Simulation summary

According to DFT (PBEsol), Hg2SnSiP4 (space group I-4) has a bulk modulus of 74 GPa.